PET-MAD-S 1.6+D3(BJ) (machine-learned potential) predicts that MgBrAt [C2/m] has a volume of 31.9 Å³ per atom. PET-OMAD-S+D3(BJ) (machine-learned potential) gives Rb2ZrCl4Br2 [C2/m] (remark: doubtful) a volume of 28.0 Å³ per atom. PBEsol predicts that AlSiO3 [P-31m] has a volume of 10.8 Å³ per atom. PBEsol predicts that Ni7Cu2 intermetallic [P-62m] has a volume of 10.7 Å³ per atom.